Within r2SCAN, chalcopyrite cadmium tin diarsenide is found to have a calculated gap between filled and empty levels of 0.000 eV.
A neutral As-on-Ni antisite in Zr3Ni4Sb2As2 [Fmm2] (33-atom cell, from the pure elements) was studied in PET-OMat-S (machine-learned potential), where its formation energy equals 1.4 eV.
a (110)-oriented tetragonal CoPt8 surface [I4/mmm] (11.7 Å film) was studied in HSE06 (remark: doubtful: it includes the strain energy of another functional's geometry), where its surface energy equals 2.0 J/m2.
Within MS-PBEl, trigonal Ir5Co9 [P3m1] is found to have a density of states within about 0.4 eV of the Fermi level of 1.022 states/eV per atom, a spin polarisation near the Fermi level of -14.73 % and a largest spin moment on one atom of 1.929 μB.
A Sr-on-K substitution (6-fold site) in monoclinic K2NaBP2 [C2/m] (1 in 12) was studied in LDA, where its calculated widest gap near the Fermi level equals 1.610 eV and its calculated gap between filled and empty levels equals 0.000 eV.
Cu substituting for Mn in MnFe3Co3Pt [P4mm] (1 in 4) was studied in r2SCAN (remark: not the ground state), where its density of states within about 0.4 eV of the Fermi level equals 0.798 states/eV per atom, its spin polarisation near the Fermi level equals -61.20 %, its net spin moment of the cell equals 66.17 μB and its largest spin moment on one atom equals 3.501 μB.
A Sr-on-Rb substitution in orthorhombic RbBaBr3 [Pmmn] (1 in 6) was studied in r2SCAN, where its substitution energy equals 0.6 eV.
Within r2SCAN+SOC, a neutral Y vacancy (next to 3 P and 3 S) in monoclinic Y8P3S4 [C2/m] (30-atom cell) is found to have a density of states within about 0.4 eV of the Fermi level of 0.335 states/eV per atom.
monoclinic Ge2SnF8 [C2/m] was studied in r2SCAN+rVV10+SOC, where its volume equals 15 Å³/atom.
Within r2SCAN+SOC, tetragonal La4AsTe7 [P-4m2] (remark: doubtful) is found to have a density of states within about 0.4 eV of the Fermi level of 0.198 states/eV per atom.
Within HSE12s, a neutral Cu vacancy (12-fold site) in hexagonal MgCu5 [P6/mmm] (36-atom cell) is found to have a density of states within about 0.4 eV of the Fermi level of 0.267 states/eV per atom.
A Co-on-Cu substitution in tetragonal ZrCuSiP [P4/nmm] (1 in 8) was studied in r2SCAN (remark: doubtful), where its substitution energy equals 0.0 eV.